First-principles data

crystal  symmetry  system  functional  remark  density of states within about 0.4 eV of the Fermi energy [states/eV per atom]
Si₄GeC₃  P4̄3m  neutral Cᵢ, 32-atom simulation cell  DFT (PBE)  -  0.046
Nb3CN2  Amm2  -  DFT (r2SCAN)  doubtful: the average over energy may be far from the value at the Fermi level itself, and can even change the other way  0.239
GaAl₂In₃As₃Sb₃  Cm  -  SCAN  -  0.068
HfTi4Se10  P-3m1  Sb substituting for Se (site 4 of 5), 3.33% Sb  DFT-LDA  -  0.384